compound, space group, functional, reflectance at 450 nm [%], reflectance at 550 nm [%], reflectance at 633 nm [%], reflectance at 650 nm [%]
MgHf2ZrRh4, R-3m, r2SCAN, 41, 34, 40, 42